First-principles data

HISS predicts that a (010)-oriented slab of Al3 Cu1 Ru2 (approximately 12 Å thick, {110} in cubic notation) has a density of states N(E) averaged over approximately E_F ± 0.2 eV of 0.264 states/eV per atom.